gaseous [CuF]2, name: copper monofluoride dimer
functional: ωB97X-D3(BJ)
lowest Cu Hirshfeld atomic charge: 0.31 e
highest Hirshfeld charge on any Cu atom: 0.51 e
lowest F Hirshfeld atomic charge: -0.46 e
highest Hirshfeld charge on any F atom: -0.36 e